Calculated properties

| Formula | Case | Theory | Remark | Kinetic energy of the projectile at t = 41.5 fs [eV] | Kinetic energy of the projectile at t = 53.5 fs [eV] | Kinetic energy of the projectile at t = 101.5 fs [eV] | Kinetic energy of the projectile at t = 152.5 fs [eV] | Kinetic energy of the projectile at t = 246.5 fs [eV] | Kinetic energy of the projectile at t = 324.9 fs [eV] |
|---|---|---|---|---|---|---|---|---|---|
| amorphous SiO2 slab bearing 1.4 free OH groups per square nanometer | one impact of a neutral 25 eV Ne atom, incident along the normal, on a line that passes 0.34 Å from O 0.6 Å below the top and 1.46 Å from Si 1.2 Å below the top, slab at 0 K, depths below the host's highest atom, negative above it | r2SCAN molecular dynamics | the total energy wasn't well conserved; one trajectory, not a mean; a learned potential made the glass | 2.89 | 2.99 | 3.08 | 2.19 | 1.01 | 1.04 |